DFT results

At the r²SCAN level, BaGe2PdSi (I4mm, tetragonal) (+3% isotropic strain within the (100) plane) shows an average DOS within approximately ±0.2 eV of the Fermi level of 0.367 states/eV per atom, an E_strained − E_unstrained of 12.93 meV per atom and an average of the two in-plane principal stresses (tension taken as positive) of 3.056 GPa.

At the r²SCAN level, TiHfCAs (P-6m2) shows an average DOS within approximately ±0.2 eV of the Fermi level of 0.574 states/eV per atom.